Calculated properties

r2SCAN on HSE06 geometries predicts that a nickel atom occupying a tin lattice site in rutile tin dioxide (charge -1, spin 3/2, about D2h symmetry, nucleus: Ni with 6 O at 2.00 to 2.03 Å, part of the defect and with the most spin) (remark: transition-metal guests' couplings missed their lab check; the ground state is unsure; the orbital term is left out, and may be large) has an axial ⁶¹Ni hyperfine coupling b (A∥ = a + 2b) of 13.0 MHz.